When KDy2Cu3S5 [Cmcm, No. 63] is calculated with r2SCAN+rVV10, the bulk modulus B is 64 GPa. We ran r²SCAN on La15Ni8O32 [Cm] and found that its bulk modulus B is 149 GPa. When Hf5Sn3 [P63/mcm, No. 193] is calculated with r²SCAN, the bulk modulus B is 122 GPa. When CuMn2(PO4)3 [P-1, No. 2] is calculated with r2SCAN+U, the bulk modulus B is 83 GPa.